Calculated properties

According to r2SCAN+rVV10, Na8Sb2Po [Immm, no. 71] has a distance to the next valence band of 0.13 eV.
At the r2SCAN+rVV10 level, Al2Po3 [Imm2] shows a distance to the next valence band of 1.12 eV.
At the r2SCAN level, NaLa(SO4)2·H2O [P3121, no. 152] shows a distance to the next valence band of 0.00 eV.
At the r2SCAN level, Tl3Cd2SbO6 [C2/m] shows a distance to the next valence band of 0.25 eV.
At the r2SCAN+rVV10 level, C17H14ClN3O4 [C2/c, no. 15] shows a distance to the next valence band of 0.02 eV.
At the r2SCAN+rVV10 level, C9H8N3O5SV [P21/m, no. 11] shows a distance to the next valence band of 0.10 eV.
At the r2SCAN+rVV10 level, VHSeS [R3m, no. 160] shows a distance to the next valence band of 0.67 eV.
According to r2SCAN, FrZn4P3 [P4/mmm, no. 123] has a distance to the next valence band of 0.00 eV.
At the r2SCAN level, K2CaCr2O8·2H2O [P-1, no. 2] shows a distance to the next valence band of 0.00 eV.
At the r2SCAN+rVV10 level, K4AuI3 [Cmmm] shows a distance to the next valence band of 0.52 eV.
According to r2SCAN, K3TmSi2O7 [P63/mcm] has a distance to the next valence band of 0.00 eV.
At the r2SCAN+rVV10 level, ordered K0.5Na1.5AuSb [Pm, no. 6] shows a distance to the next valence band of 0.15 eV.